[HSE06-D3(BJ)//r2SCAN+rVV10] α-cristobalite SiO2(101) with 4.9 single silanols per nm², reaction O-Co(iPr-amd)* + NH3 → O-Co(NH2)* + HiPr-amd (co-reactant's ligand exchange; following O-H* + Co(iPr-amd)2 → O-Co(iPr-amd)* + HiPr-amd; the grafted Co is bonded to one O and one OH of the surface; iPr-amd = N,N'-diisopropylacetamidinato), 1.63 nm² cell (remark: r2SCAN+rVV10 missed its lab check on barriers; a barrierless path may exist; the reference surface isn't in its lowest form; the reference surface relaxed to a lower form): E_a from the adsorbed state = 0.72 eV, E_TS relative to separated reactants = -0.26 eV, activation energy of the reverse reaction starting from the adsorbed products = 0.22 eV, overall energy barrier including desorption (largest rise from any state to a later one) = 2.15 eV
[r2SCAN+rVV10] (2×1)-reconstructed Si(100) surface with each dimer atom capped by a single F, etch step (*Si)2(*SiF)SiF → the surface without it + SiF2(g) (SiF2 leaving, with its neighbour's F; doped with P; P in place of a subsurface Si, two bonds from the site), simulation cell of 1.18 nm² (remark: this method missed its lab check on barriers; a state is metallic, and so sensitive to the k-mesh; for the first to leave a perfect terrace; for very heavy doping, and the dopant's effect is uncertain by about 0.1 eV; the saddle may be that of another motion): reaction barrier = 3.93 eV, reverse barrier height (from an intermediate state) = 0.98 eV, overall energy barrier (largest increase from any state to a subsequent one, including desorption) = 4.32 eV